First-principles data

Within GGA-PBE, the (001) surface of cubic CsO4Cl in F-43m (8.1 Å film) is found to have a calculated smallest direct gap of 5.370 eV.